Calculated properties

1. amorphous HfO2 with 6.7 OH per nm², reaction O-H* + Mo(NMe2)4 → O-Mo(NMe2)3* + HNMe2 (Mo(NMe2)4 = tetrakis(dimethylamido)molybdenum), 1.19 nm² cell: HSE06-D3(BJ)//r2SCAN+rVV10 (remark: r2SCAN+rVV10 missed its lab check on barriers; a spin crossing wasn't calculated; a structure isn't fully relaxed; its electronic state is in doubt; one patch of a glass that a learned potential made; the path was followed in a higher electronic state) ETS − EIS, with the adsorbed state as initial state (IS) 0.18 eV
2. pristine TiN(100), reaction [C6H6N]* + Mo(CO)6 → [C6H6N]Mo(CO)5* + CO at a full inhibitor layer of aniline (bound by aniline → C6H6N* + ½ H2; 4.5 per nm²), less one molecule per cell,, 1.78 nm² cell: optB88-vdW//r2SCAN+rVV10 (remark: not checked against measurements; its electronic state is in doubt) ETS − EIS, with the adsorbed state as initial state (IS) 1.51 eV
3. amorphous SiO2 surface with 4.1 F atoms per nm², reaction F* + MoOCl4 → MoOFCl4* (bound by one of its O in the place of that F), 1.45 nm² cell: r2SCAN+rVV10 (remark: this method missed its lab check on barriers; one patch of a glass that a learned potential made; the slab has a lower form) ETS − EIS, with the adsorbed state as initial state (IS) 1.43 eV, apparent activation energy relative to the separated reactants 0.74 eV
4. Si3N4 (amorphous, 4.3 F and 4.3 NH per nm² of surface), reaction RuCp2 → Ru(C5H5)* + C5H5* (opening one of the surface's Si-N bonds; RuCp2 = bis(cyclopentadienyl)ruthenium), 1.16 nm² cell: r2SCAN+rVV10 (remark: this method missed its lab check on barriers; a higher saddle may lie on the way; crowded by its periodic images; its edge-sharing tetrahedra may be unusually reactive; one patch of a glass that a learned potential made; the saddle covers only part of the step; the slab has a lower form) ETS − EIS, with the adsorbed state as initial state (IS) 2.97 eV, apparent activation energy relative to the separated reactants 2.29 eV